First-principles data

## cubic YPdCu₂ (space group Fm3̄m, no. 225)
GGA-PBEsol results
remark: doubtful: the cell and its end members may not have kept one structure
mixing energy relative to PdCu and YCu in the Pm3̄m structure: -141.4 meV atom⁻¹